Calculated properties

crystal  symmetry  method  remark  result  experiment
Ba8Bi5F  I-4  r²SCAN+rVV10  -  dE_g/dP 2.6 meV/GPa; calculated slope of Eg versus the natural logarithm of volume -0.07 eV; calculated hydrostatic deformation potential of the lowest direct gap (dE/d ln V) -0.07 eV; K 25.5 GPa  -
C8H12Br2Se  C2/c  r²SCAN+rVV10  -  dE_g/dP -130 meV/GPa; calculated slope of Eg versus the natural logarithm of volume 1.65 eV; calculated hydrostatic deformation potential of the lowest direct gap (dE/d ln V) 1.64 eV; K 12.7 GPa  -
CsPrCdSe3  Cmcm  r²SCAN+rVV10  4f levels left out  dE_g/dP 25.9 meV/GPa; calculated slope of Eg versus the natural logarithm of volume -0.61 eV; calculated hydrostatic deformation potential of the lowest direct gap (dE/d ln V) -0.61 eV; K 23.4 GPa  -
TlLaSe2  R-3m  r²SCAN+rVV10  -  dE_g/dP -115 meV/GPa; calculated slope of Eg versus the natural logarithm of volume 4.71 eV; K 41.0 GPa  -
TlCu3S2  C2/m  r2SCAN meta-GGA  -  dE_g/dP 13.3 meV/GPa; calculated slope of Eg versus the natural logarithm of volume -0.65 eV; calculated hydrostatic deformation potential of the lowest direct gap (dE/d ln V) -1.71 eV; K 49.2 GPa  -
AuAsO2  C2  r²SCAN+rVV10  -  dE_g/dP -123 meV/GPa; calculated slope of Eg versus the natural logarithm of volume 4.34 eV; calculated hydrostatic deformation potential of the lowest direct gap (dE/d ln V) 4.34 eV; K 35.3 GPa  -
Sn5W8O22  P63/m  r²SCAN+U  -  dE_g/dP -9.9 meV/GPa; calculated slope of Eg versus the natural logarithm of volume 0.72 eV; calculated hydrostatic deformation potential of the lowest direct gap (dE/d ln V) 0.60 eV; K 72.8 GPa  -
Cs2LiY(BH4)6  Fm-3  r2SCAN meta-GGA  -  dE_g/dP -46.0 meV/GPa; calculated slope of Eg versus the natural logarithm of volume 0.91 eV; calculated hydrostatic deformation potential of the lowest direct gap (dE/d ln V) 0.91 eV; K 19.8 GPa  -
Ba3SrGe2O8  P-3m1  r2SCAN meta-GGA  -  dE_g/dP 77.8 meV/GPa; calculated slope of Eg versus the natural logarithm of volume -5.80 eV; calculated hydrostatic deformation potential of the lowest direct gap (dE/d ln V) -5.80 eV; K 74.5 GPa  -
SrHfO3  P4/mbm  r2SCAN meta-GGA  -  dE_g/dP 9.4 meV/GPa; calculated slope of Eg versus the natural logarithm of volume -1.53 eV; calculated hydrostatic deformation potential of the lowest direct gap (dE/d ln V) 0.47 eV; K 162 GPa  -
CuGa5S8  P-42m  r2SCAN meta-GGA  -  dE_g/dP 77.6 meV/GPa; calculated slope of Eg versus the natural logarithm of volume -4.08 eV; calculated hydrostatic deformation potential of the lowest direct gap (dE/d ln V) -4.39 eV; K 52.6 GPa  -
Pd2V2O7  C2/c  r2SCAN meta-GGA  -  dE_g/dP -40.9 meV/GPa; calculated slope of Eg versus the natural logarithm of volume 0.52 eV; calculated hydrostatic deformation potential of the lowest direct gap (dE/d ln V) -0.80 eV; K 12.8 GPa  -
C14H18O10S2  P-1  r²SCAN+rVV10  -  dE_g/dP -126 meV/GPa; calculated slope of Eg versus the natural logarithm of volume 1.50 eV; calculated hydrostatic deformation potential of the lowest direct gap (dE/d ln V) 1.44 eV; K 11.9 GPa  -
YAuSe2  Ima2  r2SCAN meta-GGA  -  dE_g/dP -110 meV/GPa; calculated slope of Eg versus the natural logarithm of volume 5.25 eV; calculated hydrostatic deformation potential of the lowest direct gap (dE/d ln V) 2.20 eV; K 47.7 GPa  -
Ba4InIrO8  Cmmm  r2SCAN meta-GGA  -  dE_g/dP -16.6 meV/GPa; calculated slope of Eg versus the natural logarithm of volume 1.73 eV; calculated hydrostatic deformation potential of the lowest direct gap (dE/d ln V) 2.07 eV; slope of ln(magnetic moment) vs. ln(volume) 0.12; K 104 GPa  -
S  Cc  r²SCAN+rVV10  -  dE_g/dP -45.9 meV/GPa; calculated slope of Eg versus the natural logarithm of volume 0.30 eV; calculated hydrostatic deformation potential of the lowest direct gap (dE/d ln V) 0.45 eV; K 6.6 GPa  S (orthorhombic, Fddd): pressure slope of the gap = -74 meV/GPa (298 K, indirect gap, up to 25 GPa, optical absorption), bulk modulus = 7.61 GPa